Calculated properties

When rhombohedral Ba2BiSbO6 (R-3, No. 148) is calculated with HSE06, the calculated minimum direct energy gap is 3.98 eV and the bandgap calculated with spin–orbit coupling (SOC) is 2.58 eV.